Calculated properties

compound; space group; system; functional; remark; result
monoclinic MgV2O6; C2/m, No. 12; -2.4% strain applied along the [100] axis; DFT (PBEsol); doubtful: a label or description may not fit the structure that was computed; "strain-induced change in total energy 0.682 meV/atom; σ (uniaxial, tension positive) -0.676 GPa"
cubic ordered Sr0.75Ca0.25O; Pm-3m, No. 221; +0.5% strain applied along the [001] axis; rigid-ion Morse (force field); -; "strain-induced change in total energy 0.218 meV/atom; σ (uniaxial, tension positive) 0.855 GPa"
orthorhombic ordered YSc0.5In0.5N2; Cmmm, No. 65; +1.2% equibiaxial strain in (001); DFT (r2SCAN); -; "strain-induced change in total energy 4.630 meV/atom; average in-plane stress (σxx + σyy)/2 (tensile > 0) 4.523 GPa"
monoclinic Ca2N2S; C2/c, No. 15; -0.8% strain applied along the [010] axis; hybrid DFT (HSE06); -; "strain-induced change in total energy 0.180 meV/atom; σ (uniaxial, tension positive) -0.391 GPa"
tetragonal Pd2Cu2InSn; I4mm, No. 107; +1.6% equibiaxial strain in (110); PET-OMAD-S (machine-learned potential); -; "strain-induced change in total energy 5.069 meV/atom; average in-plane stress (σxx + σyy)/2 (tensile > 0) 2.950 GPa"
orthorhombic LaLuO3; Pnma, No. 62; uniaxially strained by +2% along [100], zero transverse strain; DFT (PBEsol); -; "strain-induced change in total energy 4.682 meV/atom; σ (uniaxial, tension positive) 5.159 GPa"
beta-MgAgSb; -; +1.5% equibiaxial strain in (100); CHGNet 0.3.0 (machine-learned potential); -; "strain-induced change in total energy 1.310 meV/atom; average in-plane stress (σxx + σyy)/2 (tensile > 0) 0.600 GPa"
rhombohedral Y2CS; R3m, No. 160; -1.5% equibiaxial strain in (11-20); MS1; -; "strain-induced change in total energy 6.722 meV/atom; average in-plane stress (σxx + σyy)/2 (tensile > 0) -3.660 GPa"
rhombohedral B2PSb; R3m, No. 160; +4.5% equibiaxial strain in (11-20); PBEsol+D3; -; "strain-induced change in total energy 55.22 meV/atom; average in-plane stress (σxx + σyy)/2 (tensile > 0) 12.19 GPa"
Heusler NbRu2Al; -; +1.5% biaxial strain parallel to (001), zero out-of-plane strain; PET-OMat-S (machine-learned potential); -; "strain-induced change in total energy 10.52 meV/atom; average in-plane stress (σxx + σyy)/2 (tensile > 0) 7.321 GPa"
InAl2NAs2; I-4m2; +3% biaxial strain in the (001) plane; MS2; -; "strain-induced change in total energy 13.74 meV/atom; average in-plane stress (σxx + σyy)/2 (tensile > 0) 3.895 GPa"
triclinic MgBi4O8; P-1, No. 2; -1% equibiaxial strain in (001); DFT (r2SCAN); -; "strain-induced change in total energy 1.668 meV/atom; average in-plane stress (σxx + σyy)/2 (tensile > 0) -1.772 GPa"
tetragonal BeZnTe2; P-4m2, No. 115; +0.75% strain applied along the [001] axis; WC; -; "strain-induced change in total energy 0.205 meV/atom; σ (uniaxial, tension positive) 0.436 GPa"
tetragonal ordered HgS0.25Se0.25Te0.5; I-42m, No. 121; -2.4% strain applied along the [110] axis; PET-OMat-S+D3(BJ) (machine-learned potential); -; "strain-induced change in total energy 2.188 meV/atom; σ (uniaxial, tension positive) -0.932 GPa"
orthorhombic ordered AlP0.75Sb0.25; Amm2, No. 38; uniaxially strained by +2% along [100], zero transverse strain; PET-OMat-S (machine-learned potential); -; "strain-induced change in total energy 3.493 meV/atom; σ (uniaxial, tension positive) 2.437 GPa"
cubic Sr2Ge; Fm-3m, No. 225; -0.5% strain applied along the [111] axis; DFT (LDA); -; "strain-induced change in total energy 0.150 meV/atom; σ (uniaxial, tension positive) -0.186 GPa"
Cs2ScAlTe4; C2; +3% biaxial strain in the (001) plane, other dimensions held; DFT (PBEsol); -; "strain-induced change in total energy 5.269 meV/atom; average in-plane stress (σxx + σyy)/2 (tensile > 0) 0.617 GPa"
Al2In2N2PAs; Pmm2; -1% biaxial strain in the (100) plane; MACE-MPA-0 (machine-learned potential); doubtful: it relaxed to a cell whose proportions differ from the given one's by over 8%; "strain-induced change in total energy 1.374 meV/atom; average in-plane stress (σxx + σyy)/2 (tensile > 0) -1.256 GPa"
monoclinic K2NaInI4; P2/m, No. 10; uniaxially strained by +1.5% along [010], zero transverse strain; DFT (LDA); -; "strain-induced change in total energy 0.716 meV/atom; σ (uniaxial, tension positive) 0.402 GPa"
cubic ZnO2; Pa-3, No. 205; -0.5% equibiaxial strain in (110); PBEsol+D3; -; "strain-induced change in total energy 0.443 meV/atom; average in-plane stress (σxx + σyy)/2 (tensile > 0) -1.468 GPa"
Zn2GeSiN4; I-4; -3% biaxial strain in the (001) plane; DFT (r2SCAN); -; "strain-induced change in total energy 17.34 meV/atom; average in-plane stress (σxx + σyy)/2 (tensile > 0) -8.825 GPa"
tetragonal Ge5Si; I-4m2, No. 119; +0.8% equibiaxial strain in (001); DFT (r2SCAN); -; "strain-induced change in total energy 1.056 meV/atom; average in-plane stress (σxx + σyy)/2 (tensile > 0) 1.098 GPa"
hexagonal diamond Si; P63/mmc, No. 194; +1.5% equibiaxial strain in (0001); DFT (r2SCAN); -; "strain-induced change in total energy 6.652 meV/atom; average in-plane stress (σxx + σyy)/2 (tensile > 0) 3.449 GPa"
monoclinic Cs2WO2S2; C2/c, No. 15; -1.5% equibiaxial strain in (001); r2SCAN+rVV10+SOC; -; "strain-induced change in total energy 1.863 meV/atom; average in-plane stress (σxx + σyy)/2 (tensile > 0) -0.741 GPa"